Calculated properties

crystal; symmetry; theory; remark; heat of formation [eV per atom]
Cu2NI; C2; TPSS; doubtful: it includes the strain energy of another functional's geometry; 0.50
NbWCO; P3m1; PBEsol; -; -0.56